DFT results

crystal  space group  case  functional  remark  result
ScAlO3  R3c  +3% biaxial strain in the (0001) plane, other dimensions held  MACE-MPA-0 (machine-learned potential)  -  E_strain 28.02 meV per atom; average in-plane normal stress (+ tensile, − compressive) 14.06 GPa
Y2ScInN4  No. 8  -1% biaxial strain in the (001) plane  r2SCAN  -  E_strain 3.003 meV per atom; average in-plane normal stress (+ tensile, − compressive) -3.692 GPa
TaWMo2  No. 10  -2% biaxial strain in the (001) plane  EAM (force field)  -  E_strain 18.52 meV per atom; average in-plane normal stress (+ tensile, − compressive) -9.277 GPa
Pb2SSe  No. 123  +2.4% biaxial strain in the (110) plane  LDA  -  E_strain 14.21 meV per atom; average in-plane normal stress (+ tensile, − compressive) 3.461 GPa
Ni8GeSi7  No. 8  +1.6% biaxial strain in the (001) plane, other dimensions held  PBEsol  doubtful  E_strain 7.277 meV per atom
8H-zinc sulphide  -  -1% biaxial strain in the (0001) plane  PET-OMAD-S (machine-learned potential)  -  E_strain 1.882 meV per atom; average in-plane normal stress (+ tensile, − compressive) -1.597 GPa
W2SSeTe2  No. 156  +3% biaxial strain in the (0001) plane, other dimensions held  rev-vdW-DF2  -  E_strain 23.38 meV per atom; average in-plane normal stress (+ tensile, − compressive) 5.370 GPa
lithium nitrate  No. 167  +1% uniaxial strain along [11-20], other dimensions held  PET-MAD-S 1.6 (machine-learned potential)  -  E_strain 0.326 meV per atom; uniaxial stress σ (positive in tension) 1.042 GPa
RhCo7  No. 12  +1% uniaxial strain along [001]  PET-OMat-S (machine-learned potential)  -  E_strain 0.757 meV per atom; uniaxial stress σ (positive in tension) 2.198 GPa
CdZnSeTe  P3m1  -0.8% uniaxial strain along [11-20]  SevenNet-0 (machine-learned potential)  -  E_strain 0.223 meV per atom; uniaxial stress σ (positive in tension) -0.297 GPa
cubic titanium monocarbide  -  +0.75% biaxial strain in the (001) plane  GFN1-xTB (tight binding)  -  E_strain 1.738 meV per atom; average in-plane normal stress (+ tensile, − compressive) 3.603 GPa
Zn5S2Se3  I-4m2  +1.5% biaxial strain in the (100) plane, other dimensions held  Stillinger-Weber (force field)  -  E_strain 5.433 meV per atom; average in-plane normal stress (+ tensile, − compressive) 2.618 GPa
Sn3SiGe4  No. 156  -1.5% biaxial strain in the (11-20) plane  GFN1-xTB (tight binding)  -  E_strain 2.568 meV per atom; average in-plane normal stress (+ tensile, − compressive) -1.000 GPa
CaZnO2  No. 156  +1% biaxial strain in the (0001) plane  rigid-ion Morse (force field)  -  E_strain 1.679 meV per atom; average in-plane normal stress (+ tensile, − compressive) 2.360 GPa
Ge3Si3N8  No. 44  +2% biaxial strain in the (001) plane  r2SCAN  -  E_strain 11.03 meV per atom; average in-plane normal stress (+ tensile, − compressive) 9.636 GPa
Ga3AlN4  Pm  +1.2% uniaxial strain along [010]  GFN1-xTB (tight binding)  -  E_strain 0.825 meV per atom; uniaxial stress σ (positive in tension) 1.727 GPa
Pb5SnS4Se2  C2/m  -3% uniaxial strain along [010]  PBE  -  E_strain 4.848 meV per atom; uniaxial stress σ (positive in tension) -1.816 GPa
Be3MgO4  No. 121  -0.5% biaxial strain in the (100) plane  MACE-MPA-0 (machine-learned potential)  -  E_strain 0.316 meV per atom; average in-plane normal stress (+ tensile, − compressive) -1.251 GPa
titanium monosilicide  No. 65  +2% uniaxial strain along [100]  PBE  doubtful  E_strain 1.507 meV per atom
Ag5CuSn2  No. 25  -2% biaxial strain in the (100) plane  PBE  doubtful  E_strain 4.632 meV per atom
Pb2HfGeN4  No. 8  +2% uniaxial strain along [100]  MACE-MPA-0 (machine-learned potential)  -  E_strain 2.019 meV per atom; uniaxial stress σ (positive in tension) 1.904 GPa
ZrTiI8  C2  -1% biaxial strain in the (100) plane  SevenNet-l3i5+D3(BJ) (machine-learned potential)  -  E_strain 0.793 meV per atom; average in-plane normal stress (+ tensile, − compressive) -0.351 GPa
SnGeO4  Cmmm  +1.8% shear strain between [001] and [010]  PBEsol  -  E_strain 0.846 meV per atom; τ 1.379 GPa
MgP2SnS6  -  sheet, +1.6% biaxial strain in its plane  PET-MAD-S 1.6 (machine-learned potential)  -  E_strain 3.464 meV per atom; average in-plane stress (tensile positive) 0.979 N/m
Cd3Hg2Zn2Te7  No. 160  +0.75% biaxial strain in the (0001) plane  CHGNet 0.3.0 (machine-learned potential)  -  E_strain 0.181 meV per atom; average in-plane normal stress (+ tensile, − compressive) 0.106 GPa
Sr3Ti2SnO9  No. 123  +3% biaxial strain in the (001) plane  SevenNet-l3i5 (machine-learned potential)  -  E_strain 21.90 meV per atom; average in-plane normal stress (+ tensile, − compressive) 8.669 GPa
Cd3HgSe2Te2  No. 25  -3% biaxial strain in the (001) plane  PBE+D3  -  E_strain 6.191 meV per atom; average in-plane normal stress (+ tensile, − compressive) -1.103 GPa
ZrTi3Si4  No. 6  +1.8% shear strain between [100] and [010]  MACE-MPA-0 (machine-learned potential)  -  E_strain 1.286 meV per atom; τ 1.470 GPa
W5Mo2  No. 139  +1.2% biaxial strain in the (001) plane  PET-MAD-S 1.6 (machine-learned potential)  -  E_strain 5.586 meV per atom; average in-plane normal stress (+ tensile, − compressive) 4.662 GPa
Cu2InGaO4  No. 164  +1.5% uniaxial strain along [0001]  MACE-MPA-0+D3(BJ) (machine-learned potential)  -  E_strain 2.525 meV per atom; uniaxial stress σ (positive in tension) 4.278 GPa
InGaP2  P3m1  +5.4% shear strain between [1-100] and [11-20]  PBEsol  -  E_strain 8.078 meV per atom; τ 2.111 GPa
CdZnS2  No. 8  +1.8% shear strain between [100] and [010]  PET-OMat-S (machine-learned potential)  -  E_strain 0.494 meV per atom; τ 0.379 GPa